PBE0-D3(BJ)//ωB97X-D3(BJ) predicts that the gas-phase dissociative electron attachment e⁻ + Hf(OMe)4(SMe2) → Hf(OMe)4⁻ + Me2S (remark: not checked against measurements) has a minimum energy thermochemically required for the reaction at 0 K of 1.11 eV.
ωB97M-V//ωB97X-D3(BJ) gives the gas-phase dissociative electron attachment e⁻ + LaH(NEtMe)2 → LaH(NEtMe)⁻ + NEtMe (remark: not checked against measurements) a minimum energy thermochemically required for the reaction at 0 K of 2.95 eV.
CCSD(T)//ωB97X-D3(BJ) gives the gas-phase ion-pair formation e⁻ + AuMe(PMe3) → Au(PMe3)⁺ + CH3⁻ + e⁻ (remark: not checked against measurements) a minimum energy thermochemically required for the reaction at 0 K of 8.83 eV.
CCSD(T)//ωB97X-D3(BJ) predicts that the gas-phase dissociative electron attachment e⁻ + TiH(vinyl)3 → Ti(vinyl)3⁻ (rearranged) + H (remark: not checked against measurements; some of this molecule's thresholds have a large triples correction; a ground state's spin is unsure) has a minimum energy thermochemically required for the reaction at 0 K of 2.15 eV.
B2GP-PLYP-D3(BJ)//ωB97X-D3(BJ) predicts that the gas-phase dissociative ionization e⁻ + ScEt3 → ScEt2 + C2H5⁺ + 2 e⁻ (remark: not checked against measurements) has a minimum energy thermochemically required for the reaction at 0 K of 10.99 eV.
r2SCAN-D4//ωB97X-D3(BJ) predicts that the gas-phase dissociative electron attachment e⁻ + SePh2 → SePh + Ph⁻ (remark: not checked against measurements) has a minimum energy thermochemically required for the reaction at 0 K of 1.99 eV.
CCSD(T)//ωB97X-D3(BJ) predicts that the gas-phase dissociative electron attachment e⁻ + BCl3(PMe3) → BCl2(PMe3)⁻ + Cl (remark: not checked against measurements) has a minimum energy thermochemically required for the reaction at 0 K of 4.35 eV.
PBE0-D3(BJ)//ωB97X-D3(BJ) gives the gas-phase dissociative electron attachment e⁻ + Ti(NMe2)3(SMe) → Ti(NMe2)3⁻ + SMe (remark: not checked against measurements; a ground state's spin is unsure) a minimum energy thermochemically required for the reaction at 0 K of 3.24 eV.
B2GP-PLYP-D3(BJ)//ωB97X-D3(BJ) gives the gas-phase dissociative ionization e⁻ + YCl3(PMe3) → YCl2(PMe3)⁺ + Cl + 2 e⁻ (remark: not checked against measurements) a minimum energy thermochemically required for the reaction at 0 K of 11.00 eV.
CCSD(T)//ωB97X-D3(BJ) gives the gas-phase dissociative electron attachment e⁻ + YEt2(NH2) → YEt(NH2) + C2H5⁻ (remark: not checked against measurements) a minimum energy thermochemically required for the reaction at 0 K of 2.99 eV.
ωB97M-V//ωB97X-D3(BJ) predicts that the gas-phase dissociative electron attachment e⁻ + Ti(OMe)4(AsH3) → Ti(OMe)3(AsH3)⁻ + OCH3 (remark: not checked against measurements; a ground state's spin is unsure) has a minimum energy thermochemically required for the reaction at 0 K of 3.65 eV.
CCSD(T)//ωB97X-D3(BJ) gives the gas-phase dissociative ionization e⁻ + Mo(MeCp)(CO) → Mo(MeCp)⁺ + CO + 2 e⁻ (remark: not checked against measurements; some of this molecule's thresholds have a large triples correction; a ground state's spin is unsure) a minimum energy thermochemically required for the reaction at 0 K of 7.94 eV.
r2SCAN-D4//ωB97X-D3(BJ) predicts that the gas-phase dissociative ionization e⁻ + Co(C2Me2)(CO)2(NO) → Co(C2Me2)(CO)(NO)⁺ + CO + 2 e⁻ (C2Me2: 2-butyne) (remark: not checked against measurements) has a minimum energy thermochemically required for the reaction at 0 K of 8.65 eV.
CCSD(T)//ωB97X-D3(BJ) predicts that the gas-phase dissociative electron attachment e⁻ + Zr(NMe2)2 → Zr(NMe2)⁻ + NMe2 (remark: not checked against measurements; a ground state's spin is unsure) has a minimum energy thermochemically required for the reaction at 0 K of 3.42 eV.
PBE0-D3(BJ)//ωB97X-D3(BJ) gives the gas-phase dissociative ionization e⁻ + AsMe2(OtBu) → AsMe2 + OtBu⁺ (rearranged) + 2 e⁻ (remark: not checked against measurements) a minimum energy thermochemically required for the reaction at 0 K of 8.87 eV.
CCSD(T)//ωB97X-D3(BJ) gives the gas-phase ion-pair formation e⁻ + IrMe(CO)3 → IrMe(CO)2⁻ + CO⁺ + e⁻ (remark: not checked against measurements) a minimum energy thermochemically required for the reaction at 0 K of 14.10 eV.
CCSD(T)//ωB97X-D3(BJ) gives the gas-phase dissociative electron attachment e⁻ + AlMe3(PH3) → AlMe2(PH3)⁻ (as loosely held pieces) + CH3 (remark: not checked against measurements) a minimum energy thermochemically required for the reaction at 0 K of 2.83 eV.
ωB97M-V//ωB97X-D3(BJ) gives the gas-phase dissociative ionization e⁻ + Ru(CO)(tBu-dad) → Ru(tBu-dad)⁺ + CO + 2 e⁻ (tBu-dad: 1,4-di-tert-butyl-1,4-diazabutadiene) (remark: not checked against measurements; far from the other functionals; a ground state's spin is unsure) a minimum energy thermochemically required for the reaction at 0 K of 7.23 eV.
B2GP-PLYP-D3(BJ)//ωB97X-D3(BJ) predicts that the gas-phase ion-pair formation e⁻ + SeH(hmds) → Se(hmds)⁺ + H⁻ + e⁻ (hmds: bis(trimethylsilyl)amido) (remark: not checked against measurements; a ground state's spin is unsure) has a minimum energy thermochemically required for the reaction at 0 K of 9.58 eV.
B2GP-PLYP-D3(BJ)//ωB97X-D3(BJ) gives the gas-phase dissociative electron attachment e⁻ + Cu(nacnac)(SMe2) → Cu(SMe2)⁻ (as loosely held pieces) + nacnac (nacnac: N,N'-dimethyl-2,4-pentanediiminato) (remark: not checked against measurements; a ground state's spin is unsure; spin-contaminated) a minimum energy thermochemically required for the reaction at 0 K of 3.56 eV.
r2SCAN-D4//ωB97X-D3(BJ) gives the gas-phase dissociative ionization e⁻ + Zn(NMe2)2 → Zn(NMe2) + NMe2⁺ (rearranged) + 2 e⁻ (remark: not checked against measurements) a minimum energy thermochemically required for the reaction at 0 K of 8.72 eV.
PBE0-D3(BJ)//ωB97X-D3(BJ) gives the gas-phase dissociative ionization e⁻ + YEt2(OH) → YEt2⁺ + OH + 2 e⁻ (remark: not checked against measurements) a minimum energy thermochemically required for the reaction at 0 K of 10.46 eV.
r2SCAN-D4//ωB97X-D3(BJ) gives the gas-phase dissociative electron attachment e⁻ + Mo(CO)5(NMe3) → Mo(CO)5⁻ + NMe3 (remark: not checked against measurements) a minimum energy thermochemically required for the reaction at 0 K of -0.82 eV.
ωB97M-V//ωB97X-D3(BJ) gives the reaction Cr(CO)5(PH3)(g) + e⁻ → Cr(CO)4(PH3)⁻(g) + CO⁺(g) + e⁻ (remark: not checked against measurements) a minimum energy thermochemically required for the reaction at 0 K of 14.38 eV.